{"formula": "fluorinated monoclinic HfO2(001), with 7.6 bridging F per nm²", "case": "F atom (bonded to C; F-C 1.37 Å; one of 3 alike) of intact adsorbed hexafluoroacetylacetone (enol), coverage 0.95 per nm²", "xc": "PBEsol ΔSCF on r²SCAN+rVV10 geometries", "remark": "not checked against measurements; one of several forms of this termination; the surface is metastable, as it has a lower form; at best metastable, as a reacted form is lower", "core-level F 1s binding-energy shift (relative to F bonded to C in gaseous Hhfac, F-C 1.35 Å) [eV]": -1.48}
{"formula": "hydroxylated anatase TiO2(001), with 4.7 terminal OH per nm²", "case": "F atom (bonded to Si, and to Ti of the surface; one of 2 alike) of intact adsorbed SiF4, coverage 0.78 per nm²", "xc": "r²SCAN ΔSCF on r²SCAN+rVV10 geometries", "remark": "not checked against measurements; the real surface's full reconstruction is left out", "F 1s XPS chemical shift referenced to the F atom bonded to Si in the free SiF₄ molecule [eV]": -2.89, "initial-state term of ΔE_B(F 1s) relative to F attached to Si in SiF₄ gas [eV]": -0.56, "final-state effect on the F 1s core-electron binding energy shift from F bonded to Si in gaseous SiF₄ [eV]": -2.33}